We ran HSE06 hybrid DFT on In2PdNiSr2 in No. 31 (remark: doubtful: it includes the strain energy of another functional's geometry) and found that its energy of mixing ΔE_mix (reference states: SrPdIn and SrNiIn, both in space group Pnma) is 1.605 meV per atom.